{"formula": "barium strontium aluminum oxide BaSrAl4O8", "sg": "#162", "xc": "EV93", "electron band mass [m_0]": 0.43}
{"formula": "Ba1 Cl2 H1", "sg": "#10", "xc": "r2SCAN meta-GGA", "remark": "doubtful", "electron band mass [m_0]": 0.66}
{"formula": "Cu1 K1 O2 Rb4 Se1", "sg": "#123", "xc": "r2SCAN meta-GGA", "electron band mass [m_0]": 0.59}
{"formula": "Ba2Sr2P2O", "sg": "I4/mmm", "xc": "r2SCAN meta-GGA", "electron band mass [m_0]": 0.27}